DFT results

r²SCAN run on MnRhNiAl (F-43m), (110) surface, 6.2 Å film finished: density of states within about 0.2 eV of the Fermi energy = 0.535 states/eV per atom, spin polarization ratio near the Fermi energy = -20.60 %, largest on-site spin moment = 4.045 μ_B
PBEsol run on Hf4RhPd (Cmmm, #65) finished: density of states within about 0.2 eV of the Fermi energy = 0.624 states/eV per atom, Hill-averaged shear modulus G_H = 65.85 GPa, VRH-averaged elastic modulus E = 173.0 GPa, VRH Poisson's ratio = 0.314, polycrystalline P-wave velocity = 4.189 km/s, v_t (polycrystal) = 2.183 km/s
OFR2 run on SrCo2Sb2 (I4/mmm, #139) finished: density of states within about 0.2 eV of the Fermi energy = 0.505 states/eV per atom, spin polarization ratio near the Fermi energy = 8.15 %, largest on-site spin moment = 0.854 μ_B
LDA run on RuIr2Co2 (10-10) (P-3m1, #164), slab thickness = 9.2 Å finished: density of states within about 0.2 eV of the Fermi energy = 1.263 states/eV per atom, spin polarization ratio near the Fermi energy = -18.33 %, largest on-site spin moment = 1.843 μ_B